First-principles data

Task: estimate the DFT (r2SCAN) result for the $\mathrm{N_{O}}$ defect in ferroelectric orthorhombic HfO$_{2}$ (O site in a shell of 4 Hf, mean radius 2.18 Å, charge states +5 and +4 with net moments of 0 μB and 1 μB respectively, the +4 state being metastable) (remark: it has rearranged away from the named sites; one charge is never the lowest (negative U); an unsure charge correction; a lower structure may be missing; from an extrapolated curve; such values missed their lab check).
Answer: relaxation energy (charge +5, from the geometry of charge +4) 1.22 eV

Task: estimate the hybrid DFT (HSE06) result for the $\mathrm{Au_{Zn}}$ defect in wurtzite ZnO (overall spin moment 1 μB when the defect charge is 0, 0 μB when it is -1) (remark: such values missed their lab check).
Answer: relaxation energy (charge 0, from the geometry of charge -1) 0.77 eV, Huang Rhys factor (charge 0, from the geometry of charge -1) 29, effective phonon energy (charge 0, along the 0/-1 configuration coordinate) 22 meV, relaxation energy (charge -1, from the geometry of charge 0) 0.90 eV, Huang Rhys factor (charge -1, from the geometry of charge 0) 41 and effective phonon energy (charge -1, along the 0/-1 configuration coordinate) 18 meV

Q: What does DD-r2SCAN give for As on C's site next to interstitial H in C (Fd-3m) (net spin 1 μB at charge +1 and 0 μB at charge 0, in a metastable form at charge +1) (remark: the pair isn't bound at some charges; such values missed their lab check)?
A: The relaxation energy (charge +1, from the geometry of charge 0) is 0.44 eV, the Huang Rhys factor (charge +1, from the geometry of charge 0) is 7.6, the effective phonon energy (charge +1, along the +1/0 configuration coordinate) is 57 meV, the relaxation energy (charge 0, from the geometry of charge +1) is 0.54 eV, the Huang Rhys factor (charge 0, from the geometry of charge +1) is 7.1 and the effective phonon energy (charge 0, along the +1/0 configuration coordinate) is 76 meV.

Q: What does HISS give for the ($\mathrm{O_{i}}$ + $\mathrm{Hf_{In}}$) complex in InGaZnO$_{4}$ (#10) (cation-ordered structure, In site coordinated by 6 O, average distance 2.19 Å, total magnetic moment 1 μB for q = 0 and 0 μB for q = -1) (remark: one charge is never the lowest (negative U); such values missed their lab check)?
A: The relaxation energy (charge 0, from the geometry of charge -1) is 1.52 eV, the Huang Rhys factor (charge 0, from the geometry of charge -1) is 42, the effective phonon energy (charge 0, along the 0/-1 configuration coordinate) is 33 meV, the relaxation energy (charge -1, from the geometry of charge 0) is 1.88 eV, the Huang Rhys factor (charge -1, from the geometry of charge 0) is 56 and the effective phonon energy (charge -1, along the 0/-1 configuration coordinate) is 31 meV.

Task: estimate the hybrid DFT (HSE06) result for the ($\mathrm{V_{O}}$ + $\mathrm{Mg_{Si}}$) complex in α-quartz SiO$_{2}$ (#154) (μ$_{tot}$(q = 0) = 0 μB, μ$_{tot}$(q = -1) = 1 μB, q = -1 in a metastable atomic configuration) (remark: such values missed their lab check).
Answer: relaxation energy (charge 0, from the geometry of charge -1) 2.93 eV

Task: estimate the DFT (r2SCAN) result for a vacancy of O in alpha-quartz GeO2 (P3121) (net spin 0 μB at charge +2 and 1 μB at charge +1) (remark: one charge is never the lowest (negative U); such values missed their lab check).
Answer: relaxation energy (charge +2, from the geometry of charge +1) 2.06 eV

Task: estimate the HISS result for the ($\mathrm{Ni_{i}}$ + $\mathrm{Se_{Si}}$) complex in Si-I (overall spin moment 0 μB when the defect charge is +2, 1 μB when it is +1) (remark: such values missed their lab check).
Answer: relaxation energy (charge +2, from the geometry of charge +1) 0.07 eV, Huang Rhys factor (charge +2, from the geometry of charge +1) 3.3, effective phonon energy (charge +2, along the +2/+1 configuration coordinate) 21 meV, relaxation energy (charge +1, from the geometry of charge +2) 0.06 eV, Huang Rhys factor (charge +1, from the geometry of charge +2) 3.5 and effective phonon energy (charge +1, along the +2/+1 configuration coordinate) 16 meV

Q: What does DD-r2SCAN give for Co on Sn's site in rutile SnO2 (P42/mnm) (net spin 2 μB at charge +1 and 1 μB at charge 0) (remark: the spin is unsure; such values missed their lab check)?
A: The relaxation energy (charge +1, from the geometry of charge 0) is 0.52 eV, the Huang Rhys factor (charge +1, from the geometry of charge 0) is 11, the effective phonon energy (charge +1, along the +1/0 configuration coordinate) is 35 meV, the relaxation energy (charge 0, from the geometry of charge +1) is 0.55 eV, the Huang Rhys factor (charge 0, from the geometry of charge +1) is 11 and the effective phonon energy (charge 0, along the +1/0 configuration coordinate) is 38 meV.

Q: What does DFT (r2SCAN) give for the $\mathrm{Ta_{Al}}$ defect in α-Al$_{2}$O$_{3}$ (μ$_{tot}$(q = -3) = 1 μB, μ$_{tot}$(q = -4) = 0 μB, q = -4 in a metastable atomic configuration) (remark: one charge is never the lowest (negative U); one charge would lose its carrier to a band; such values missed their lab check)?
A: The relaxation energy (charge -3, from the geometry of charge -4) is 1.24 eV, the Huang Rhys factor (charge -3, from the geometry of charge -4) is 25, the effective phonon energy (charge -3, along the -3/-4 configuration coordinate) is 39 meV, the relaxation energy (charge -4, from the geometry of charge -3) is 1.14 eV, the Huang Rhys factor (charge -4, from the geometry of charge -3) is 23 and the effective phonon energy (charge -4, along the -3/-4 configuration coordinate) is 37 meV.

Q: What does DFT (r2SCAN) give for the ($\mathrm{O_{i}}$ + $\mathrm{Si_{C}}$) complex in 4H-SiC (at the h site of C, total magnetic moment 0 μ_B for q = +2 and 1 μ_B for q = +1, metastable configuration for q = +1) (remark: one charge is never the lowest (negative U); such values missed their lab check)?
A: The relaxation energy (charge +2, from the geometry of charge +1) is 1.18 eV, the Huang Rhys factor (charge +2, from the geometry of charge +1) is 29, the effective phonon energy (charge +2, along the +2/+1 configuration coordinate) is 39 meV, the relaxation energy (charge +1, from the geometry of charge +2) is 0.85 eV, the Huang Rhys factor (charge +1, from the geometry of charge +2) is 25 and the effective phonon energy (charge +1, along the +2/+1 configuration coordinate) is 31 meV.

Task: estimate the hybrid DFT (HSE06) result for Cr on B's site in cubic BAs (F-43m) (net spin 2 μB at charge +1 and 3 μB at charge 0) (remark: may be a broken-symmetry spin state; such values missed their lab check).
Answer: relaxation energy (charge +1, from the geometry of charge 0) 0.20 eV, Huang Rhys factor (charge +1, from the geometry of charge 0) 13, effective phonon energy (charge +1, along the +1/0 configuration coordinate) 15 meV, relaxation energy (charge 0, from the geometry of charge +1) 0.20 eV, Huang Rhys factor (charge 0, from the geometry of charge +1) 13 and effective phonon energy (charge 0, along the +1/0 configuration coordinate) 15 meV

Q: What does DD-r2SCAN give for the $\mathrm{Mn_{Ti}}$ defect in antiferrodistortive SrTiO$_{3}$ (overall spin moment 4 μB when the defect charge is -1, 5 μB when it is -2) (remark: depends on the cell's size; may include a distortion of the host itself; from an extrapolated curve; such values missed their lab check)?
A: The relaxation energy (charge -2, from the geometry of charge -1) is 1.32 eV and the Huang Rhys factor (charge -2, from the geometry of charge -1) is 33.